Computed values

At the r²SCAN+rVV10 level, a surface O atom (bonded to 2 Hf, and to Si of the adsorbate; level with the adsorbate-free surface's top heavy atom) beside reacted Si2H6 (split into H5Si2 (on Hf and O) and H (on Hf)) on clean monoclinic HfO2(001) slab (coverage = 0.95/nm2) (remark: the surface is metastable, as it has a lower form; other products may be lower) shows a smallest bond length d(O–Hf) of 2.09 Å, a maximum O–Hf bond length of 2.29 Å and a d(O–Si_ads) of 1.65 Å.